Calculated properties

Ru$_2$IrO$_5$ (space group Pm)
functional: r²SCAN
volume: 10.8 Å^3/atom

K$_7$Mg$_3$Os$_2$Ta$_2$O$_{12}$F$_9$ (space group P4/nmm)
functional: r2SCAN+rVV10
volume: 12.3 Å^3/atom

CoPdZrO6 (space group P-31m)
functional: r2SCAN+U
volume: 10.8 Å^3/atom

NiHfS3 (space group R-3m)
functional: r2SCAN+rVV10
magnetization M: 0.00 μ_B/atom